Computed values

hydroxylated monoclinic HfO2(-111), with 2.3 terminal OH and 2.3 bridging OH per nm², Cl atom (in Cl3Si; bonded to Si) of reacted SiCl4 (split into Cl3Si (on Hf and O) and Cl (on Hf)), coverage 0.76 per nm² by r²SCAN+rVV10 (remark: other products may be lower) -> d(Cl–Si) 2.12 Å, height along the surface normal, measured from the adsorbate-free slab's topmost heavy atom 2.7 Å